Calculated properties

zirconium(IV) carbide (Fm-3m), oxygen trapped by the zirconium vacancy; PBEsol on rescaled r2SCAN geometries (remark: not checked against measurements; the lone vacancy reconstructs, with host C displaced off the lattice sites); log₁₀ c_v for 50% O trapping at 100 °C (c_v in vacancies per host atom): -57.6; log₁₀ c_v for 50% O trapping at 400 °C (c_v in vacancies per host atom): -31.5; log₁₀ c_v for 50% O trapping at 800 °C (c_v in vacancies per host atom): -19.4
hydroxylated (111) surface of MgO with a bridging OH coverage of 13.1 nm⁻², Cl atom (bonded to Mo; one of 2 alike) of intact adsorbed MoO2Cl2, coverage = 1.09/nm2; PBEsol ΔSCF on r2SCAN+rVV10 geometries (remark: not checked against measurements; a bond of the surface opens; less sure, as electrons probably drifted into a level that the hole pulls down); Cl 2p3/2 core-level shift (CLS) from the line of Cl bound to Mo in gas-phase MoO2Cl2: -4.79 eV
zinc-blende GaP (F-43m), O on P's site next to O on P's site, charge -2, C1 symmetry, local vibrational mode: the 4th highest of 5; DFT (r2SCAN) (remark: the cell may be too small; may lie within the host's longitudinal optical band); θ from ⟨111⟩ of the mode eigenvector on the defect's O with the shorter nearest-neighbor Ga distance: 15 degrees
SiH2I2 adsorbed on Si-terminated CoSi2(111) precovered with 9.0 Cl per nm², 1.12 nm² cell; rev-vdW-DF2 (remark: the surface itself rearranges; may include a further rebuilding of the surface); d(I–Si) in the adsorbate: 2.45 Å; d(Si–H) in the adsorbate: 1.49 Å
interstitial Cu near the interface of amorphous Al2O3 on amorphous InGa3Zn2O8, 1.0 Å into the amorphous InGa3Zn2O8 from interface 2, bonded to 4 O at charge +3, bonded to 2 O at charge +1, Fermi level at the VBM of amorphous InGa3Zn2O8, against fcc Cu; hybrid DFT (HSE06) (remark: one site in one model; includes a wider rearrangement of the stack; a hybrid's energy for a metal is a doubtful reference; not checked against measurements); ΔH_f (q = +1): -1.71 eV
cubic zinc-blende GaN with 12.5% of the cations substituted by Li and 25% by Si, stress-free, Ga30Si12Li6N48 SQS supercell, one configuration; HSE06 on r2SCAN+rVV10 geometries (remark: this method missed its lab check); calculated band gap (counting any defect levels): 2.20 eV
Br adatom defect in free-standing monolayer MoTe2 (2H phase); dielectric-dependent range-separated hybrid r2SCAN (remark: a further charge may be stable); ground-state charge for electron chemical potential at midgap: -1 e; highest thermodynamically stable charge state: 1 e; lowest stable charge state: -1 e
ZnInGaO4 (R3m), Ge on In's site, ordered model, charge +1, no free-carrier scattering, 1e20 defects/cm³, 300 K, relaxation-time approximation; r2SCAN + T-matrix and Boltzmann transport (remark: this method missed its lab check on dopants that give free carriers; the defect's scattering is probably a little low; the real, disordered material conducts heat much less well); phonon MFP Λ at κ_cum/κ_L = 50%: 190 nm
monoclinic HfO2 (P21/c), N on O's site next to S on O's site, in its lowest form at each charge; hybrid DFT (HSE06) (remark: its two charges lie on unlike sites or axes; not checked against measurements); (+1/-1) charge transition level above the VBM at -1.5% hydrostatic volume change: 2.931 eV; (+1/-1) charge transition level above the VBM at +1.5% hydrostatic volume change: 2.941 eV; Fermi level above E_V at which the stable charge state changes between +1 and -1, with -2% biaxial strain in the (001) plane: 3.068 eV; Fermi level above E_V at which the stable charge state changes between +1 and -1, with +2% biaxial strain in the (001) plane: 2.861 eV; Fermi level above E_V at which the stable charge state changes between +1 and -1, at -1% strain under uniaxial stress along [100]: 2.950 eV; Fermi level above E_V at which the stable charge state changes between +1 and -1, at +1% strain under uniaxial stress along [100]: 2.915 eV
amorphous SiO2 with 4.1 OH per nm², gain peak (mostly the rock of CH3 bonded to N) in the infrared difference spectrum (after less before, reacting groups only, field normal to the surface, 20 cm-1 line width) of the step O-H* + SiMe2(NMe2)2 → O-SiMe(NMe2)2* + CH4, 1.5 nm² cell; r2SCAN+rVV10 (remark: not checked against measurements; one small patch, and a learned potential made the glass; the product may have lower forms); IR intensity increase ΔI per cell, as one line of the same peak height: 32 km/mol
gaseous AlCl(NH2)2, name: diamidochloroaluminium; G0W0@ωB97X-D3(BJ)//ωB97X-D3(BJ) (remark: not checked against measurements); binding energy of occupied level 8 counted down from the HOMO, degenerate levels counted once: 16.7 eV; binding energy of occupied level 9 counted down from the HOMO, degenerate levels counted once: 24.7 eV; binding energy of occupied level 10 counted down from the HOMO, degenerate levels counted once: 26.4 eV
an O vacancy near the interface of Al2O3 on Al0.25Ga0.75N(0001), 1.1 Å into the amorphous Al2O3 from interface 1, the Ga face, (0001), of Al0.25Ga0.75N against Al2O3, total charge 0, reaction: the O vacancy + H2 → 2 H on its cations; r2SCAN+rVV10 (remark: one path at one site in one model; the start was held apart, and is no minimum; not checked against measurements); initial-state energy, E_IS, with the lone neutral site and H2 in the gas phase as the energy zero: 0.96 eV
initially unpassivated ruthenium (10-10) surface with hydrogen adsorbed to an areal density of 8.7 atoms/nm², removal of one surface atom as Ru(g), 0.92 nm² surface cell; r2SCAN+rVV10 (remark: not checked against measurements; an upper bound; its electronic state is in doubt; r2SCAN+rVV10's magnetism here may be an artefact); E_rem, lowest value among the sites found, any ligands sourced from the surface: 8.06 eV
amorphous In-Ga-Zn-O (In:Ga:Zn = 3:2:1), O atom (bonded to 4 In; 3.08 Å from the defect) at an O vacancy holding one H (charge -1; as H on metal; the missing O was bonded to 2 In and 1 Ga; nearest metals In at 1.9 Å, In at 2.1 Å, Ga at 2.4 Å, Ga at 3.3 Å and Ga at 3.4 Å); DFT (r2SCAN) (remark: not checked against measurements; a learned potential made the glass; it may ionize in a larger cell; metals trap two of the electrons, and in HSE06 such forms are almost never as stable as charge +1; without the cell's charged background, about 0.2 eV higher per unit of positive charge; with the core hole its sign may differ); initial-state ΔBE(O 1s) vs. the O mean in the defect-free film: 0.06 eV; initial-state O 1s core-level binding energy shift relative to the same atom in the defect-free structure: 0.08 eV
amorphous In-Ga-O with In:Ga = 1:5, O atom (bonded to 3 Ga; 2.76 Å from the defect) at an O vacancy with two H 4.2 and 7.2 Å away (charge +2; as one H on metal and a hydroxyl; the missing O was bonded to 3 Ga; the metals nearest to the vacant site are Ga at 1.9 Å, Ga at 2.2 Å, Ga at 2.3 Å, Ga at 3.0 Å and Ga at 3.0 Å); HSE06 on r2SCAN geometries (remark: such values missed their lab check; a learned potential made the glass); ¹⁷O quadrupolar coupling constant C_Q: 5.99 MHz
β-Si3N4(0001) with 6.0 F and 6.0 NH per nm², ligand transfer F* + GeCl4 → Cl* + GeFCl3, which hands Cl to a top Si atom (originally bonded to 3 N and 1 F), 1.50 nm² cell; r2SCAN+rVV10; Cl-Si separation at the saddle point (bond formed in the reaction): 2.36 Å; Ge-F separation at the saddle point (bond formed in the reaction): 1.91 Å; germanium-chlorine distance in the transition-state geometry, for the bond that breaks: 2.30 Å; fluorine-silicon distance in the transition-state geometry, for the bond that breaks: 2.40 Å; ν_imag of the transition state (lower bound): 133 1/cm
wurtzite gallium mononitride, complex of substitutional P on the N site and substitutional Mn on the Ga site, charge 0, spin 2, about C3v symmetry, nucleus: Ga with 4 N at 1.93 to 1.98 Å, 2.86 Å from the atom with the most spin, mean of 3 alike; hybrid DFT (HSE06) (remark: the sign means little, as η is near 1); C_Q(⁶⁹Ga): 8.37 MHz; electric field gradient asymmetry parameter: 0.94
ordered ZnSe0.25S0.75 (P-43m), substitutional Sb on the Zn site, alloy with an ordered atomic arrangement; DD-RSH-CAM; maximum stable charge state, q_max: 3 e; minimum stable charge state: -1 e
clean Si(100)-p(2×2) with buckled dimers, one impact of a neutral 25 eV Ar atom, 75° off-normal incidence, trajectory 0.90 Å from an outermost Si and 1.96 Å from Si 0.7 Å beneath the top, 0 K substrate, depths referenced to the uppermost host atom, positive downward, negative above it; r2SCAN molecular dynamics (remark: one trajectory, not a mean); projectile's kinetic energy 152.1 fs into the simulation: 19.94 eV
H-covered GaN(0001), with one Sc atom in the nearest like top site that isn't bonded to the site, reaction H* + H* → H2(g) (recombinative desorption) at two neighbouring top atoms (Ga-H and Ga-H), 0.75 ML H coverage, 1.05 nm² surface cell; rev-vdW-DF2//r2SCAN+rVV10 (remark: r2SCAN+rVV10 missed its lab check on barriers; the saddle may be that of another motion); forward barrier from an intermediate state: 3.09 eV; reverse barrier relative to an intermediate state: 0.13 eV
zinc-blende Ge0.5Si0.5, substitutional F on the Ge site; DD-RSH-CAM (remark: unreliable, as a larger cell changes the relaxation energy greatly); relaxation energy for electron capture in charge state 0: 0.55 eV
gaseous CH, name: methylidyne; binary-encounter-Bethe (BEB) theory on G0W0 levels//ωB97X-D3(BJ) (remark: not checked against measurements); electron kinetic energy at the ionisation cross-section peak (E_peak): 70 eV
SiCl2I2* → SiClI2* + Cl* on the Si-terminated Mo5Si3(110) surface; harmonic transition-state theory on rev-vdW-DF2 (remark: this method missed its lab check on barriers; DFT didn't follow the whole path); log10(k_1/s⁻¹), forward step, T = 200 °C: 12.4; log10(k_1/s⁻¹), forward step, T = 300 °C: 12.4; log10(k_1/s⁻¹), forward step, T = 400 °C: 12.4; log10 of the backward rate constant in site⁻¹ s⁻¹ at 300 °C and unit coverages: -3.0; log10 of the probability of reaction per surface impingement from the gas at 300 °C: 0.0
AlN with dual cation substitution by Mg (16.7%) and Hf (16.7%) in the layered-hexagonal (h-BN-type) phase, layers held planar, epitaxially strained to the (0001) plane of the wurtzite phase at 0% biaxial strain, single Al32Mg8Hf8N48 SQS; DFT-LDA (remark: the same calculation in HSE06 missed its lab check); calculated band gap (counting any defect levels): 0.77 eV
N-incorporated SiO2 on Si(001), N atom (bonded to 3 Si at 1.72 to 1.76 Å; 2.7 Å from the defect's centre; 0.3 Å into the amorphous SiO2 from the interface) at a regular Si-Si bond with added NH (charge 0; 0.8 Å into the Si from the interface) in a stack; PBEsol ΔSCF on HSE06 geometries (remark: atoms' shifts narrowly missed their lab check; one small model of the interface); Si-VBM-referenced N 1s binding energy E_b with single-line calibration to experiment: 397.54 eV
substitutional Mg on the Al site at the Σ3 (111)[1-10] symmetric tilt grain boundary of CsCl-type IrAl, one segregated atom for every 0.62 nm² of boundary; DFT (r2SCAN) (remark: not checked against measurements); minimum segregation energy over all sites, relative to a substitutional site in bulk IrAl (negative if bound): -0.08 eV
gaseous VMe3, name: trimethylvanadium; binary-encounter-Bethe (BEB) theory on Hartree-Fock orbitals with an ωB97M-V threshold (remark: not checked against measurements); total ionization cross section at an incident electron energy of 10 eV: 0.230 Å²; total ionization cross section at an incident electron energy of 12 eV: 0.845 Å²
amorphous In2O3, O atom (bonded to 4 In; 3.56 Å from the defect) at an O vacancy (charge 0; the missing O was bonded to 4 In; nearest metals In at 2.0 Å, In at 2.2 Å, In at 2.5 Å, In at 2.5 Å and In at 3.4 Å); DFT (r2SCAN) (remark: such values missed their lab check; a learned potential made the glass; it may ionize in a larger cell); ¹⁷O quadrupolar coupling constant C_Q: -3.25 MHz; quadrupolar asymmetry parameter η_Q: 0.89
antipolar orthorhombic (Pbca) ZrO2 with Ga on 12.5% of the cation sites and compensating vacancies on 3.12% of the O sites, clamped to the polar phase's (001) plane at 0% biaxial strain, in its own lowest orientation, one quasi-random Zr28Ga4O62 cell; r2SCAN+rVV10 (remark: not checked against measurements; the polar phase is strongly distorted); energy relative to the polar o-phase (Pca2_1) film: 30.4 meV per formula unit
product complex of the gas-phase ligand exchange MoO2(acac)2 + BCl3 → MoO2(acac)Cl + BCl2OC(CH3)(CHC(CH3)(O)), singlet; acac: acetylacetonate; ωB97X-D3(BJ); S_rel (298 K, 1 bar, separated reactants as zero): -187.2 J/(mol K); total Hirshfeld charge of the reactant 1 fragment: 0.45 e
Mo(CO)6 on the Ti-ended clean TiN(111) slab, molecular adsorbate, areal density 1.08 nm⁻²; rev-vdW-DF2; shortest bond length between an Mo atom of the adsorbate and an Ti atom of the surface: 2.68 Å
amorphous In-Ga-Zn oxide (In:Ga:Zn = 1:4:1), O atom (bonded to 1 In and 2 Ga; 3.83 Å from the defect) at an O vacancy (charge +2; the missing O was bonded to 1 In and 2 Ga; nearest metals Ga at 2.6 Å, In at 2.6 Å, Ga at 2.8 Å, Ga at 3.0 Å and Ga at 3.2 Å); HSE06 on r2SCAN geometries (remark: such values missed their lab check; a learned potential made the glass); ¹⁷O quadrupolar coupling constant C_Q: 6.12 MHz